Computed values

At the DFT (PBEsol) level, β-HgS (No. 216) shows a highest Gamma-point phonon wavenumber of the calculated cell of 271.2 cm-1.
According to hybrid DFT (HSE06), griceite (LiF) (+1.6% (110) biaxial strain) has a calculated band gap of 11.19 eV. As measured, unstrained LiF (rock salt, Fm-3m) has a band gap of 13.7 eV (mostly low-temperature values).